Calculated properties

SnGe5Se3S3 (Cm, No. 8) was studied in PBEsol, where its volume equals 21 Å³/atom.

Within r2SCAN, Sc5RhAu4 (P4/mmm) is found to have a volume of 19 Å³/atom.

Within PET-OMat-S (machine-learned potential), Zr3Sc2C4 (C2/m, No. 12) is found to have a volume of 15 Å³/atom.

Within PBEsol, Ba3AsPO2Se6 (P3m1, No. 156) is found to have a volume of 27 Å³/atom.